| crystal | symmetry | system | method | remark | result |
|---|---|---|---|---|---|
| monoclinic zirconia | P2₁/c | C atom occupying an O lattice site (CO), O site with 4 Zr ligands, mean bond length 2.21 Å, net spin moment 1 μB when the charge is -1 and 0 μB when it is -2 | DFT-r2SCAN | one charge is never the lowest (negative U); such values missed their lab check | emission FWHM at 0 K for electron capture in charge state -1 0.50 eV |
| wurtzite GaN | P63mc | P on N's site next to a vacancy of Ga, net spin 1 μB at charge -2 and 0 μB at charge -3 | DFT-r2SCAN | the same atoms are lower as another defect; one charge would lose its carrier to a band; such values missed their lab check | emission linewidth at 0 K for hole capture by the -3 charge state 0.34 eV |
| HfZrO₄ (HZO) | Pc | H interstitial adjacent to an O-site vacancy (Hᵢ–V_O), on the O sublattice with 2 Hf and 1 Zr neighbours, average bond length 2.11 Å, total magnetization 1 μB for q = +2 and 0 μB for q = +1, in a metastable structure at q = +1 | HISS | one charge is never the lowest (negative U); the pair isn't bound at some charges; such values missed their lab check | emission FWHM at 0 K for electron capture in charge state +2 0.46 eV |
| cubic yttrium oxide | - | Si atom occupying an Y lattice site (SiY), Y site with 6 O ligands, mean bond length 2.28 Å, net spin moment 1 μB when the charge is +2 and 0 μB when it is +1 | HISS | such values missed their lab check | emission FWHM at 0 K for electron capture in charge state +2 0.57 eV |
| bixbyite indium oxide | - | H interstitial adjacent to a N atom occupying an O lattice site (Hᵢ–N_O), N↑ − N↓ equivalent to 1 μB at q = +1 and 0 μB at q = 0, higher-lying local minimum at q = 0 | HISS | one charge is never the lowest (negative U); the host also self-traps holes; such values missed their lab check | emission linewidth at 0 K for hole capture by the 0 charge state 0.47 eV |
| wurtzite aluminum nitride | P6₃mc | interstitial N (Nᵢ), total spin moment of 2 μB in the +1 charge state and 1 μB in the 0 charge state | HISS | such values missed their lab check | emission FWHM at 0 K for electron capture in charge state +1 0.56 eV; emission linewidth at 0 K for hole capture by the 0 charge state 0.68 eV |
| zinc-blende CdTe | F-43m | Ti on Cd's site, net spin 1 μB at charge +1 and 2 μB at charge 0 | DFT-r2SCAN | such values missed their lab check | emission FWHM at 0 K for electron capture in charge state +1 0.13 eV; emission linewidth at 0 K for hole capture by the 0 charge state 0.13 eV |
| gallium antimonide-I | - | Ni atom occupying a Ga lattice site (NiGa), total spin moment of 2 μB in the -1 charge state and 1 μB in the -2 charge state | DFT-HSE06 | such values missed their lab check | emission linewidth at 0 K for hole capture by the -2 charge state 0.09 eV |